First-principles data

## TiNi5 [Cmmm, orthorhombic], under uniaxial strain of -3% in the [001] direction, other dimensions fixed
MEAM (force field) results
lowest zone-centre optic mode frequency (negative when imaginary): 138.5 cm^-1